Computed values

Task: estimate the HSE result for a F_O center in ZnO (zinc oxide).
Answer: shortest F–Zn bond length, q = +1 2.16 Å and Δr(F) from the lattice site, q = +1 0.00 Å

Q: What does HSE give for a F_O center in ZnInGaO4 (zinc indium gallium oxide) (space group R3m) (Wyckoff 3a site, coordinated by 1 Ga and 3 Zn, mean neighbour distance 1.98 Å)?
A: The shortest F–Zn bond length, q = +1 is 2.12 Å and the Δr(F) from the lattice site, q = +1 is 0.14 Å.